CsRbMnF5 (Pmmm) was studied in HSE06, where its density equals 3.655 g/cm³, its mean distance to the nearest neighbour equals 2.203 Å, its lattice constant a equals 4.229 Å, its lattice constant b equals 6.088 Å, its lattice constant c equals 6.499 Å and its mean distance from the Cs site to its 10 nearest neighbours equals 3.175 Å. Cs2U2O7 (C2/m) (+0.75% biaxial strain in the (001) plane) was studied in PBEsol (remark: without LO-TO splitting), where its highest zone-center phonon equals 763 cm-1. Within PBEsol, uranium iron sulfide (UFeS3) (Cmcm, no. 63) is found to have a volume of 15.8 Å³/atom. LiTiIrSn intermetallic (F-43m, no. 216) was studied in PBEsol, where its static dielectric constant equals 31.6.